Formula; System; Functional; Remark; Electron affinity (EA) [eV]
SbBiSe₂Te; sheet; HSE06; doubtful; 4.17
Bi3SbTe6; sheet, +0.8% biaxial strain in its plane; LDA; -; 4.88
SnSSe; sheet, +1.5% biaxial strain in its plane; PBE+D3; doubtful; 5.24
PtS₂; sheet; PBE; -; 4.59
CoOCl; sheet; rSCAN; -; 5.65
ordered W₀.₅Mo₀.₅S₂; sheet, under an in-plane biaxial strain of -2%; LDA; -; 4.24
CdSiCl₆; sheet; SCAN; -; 3.68
Sb₂Te₃; sheet; r2SCAN+SOC; -; 4.54
InGe2SbS5; sheet, +2.4% biaxial strain in its plane; HSE06@PBE; doubtful; 4.80
GaS; sheet; PBE+D3(BJ); -; 3.94
InS; sheet, on the lattice of InSe; PBE; -; 5.31
InTe; sheet; LDA; -; 3.95
ordered PbS₀.₅Se₀.₅; sheet; PBEsol; doubtful; 3.11
Bi₂S₃; sheet; PBE+D3(BJ); -; 5.27
GaFeO₂I₂; sheet; HSE06; doubtful; 4.36
Ga₄Te₂SeS; sheet, uniaxial ε = -1% along the shortest lattice translation; PBE; doubtful; 3.90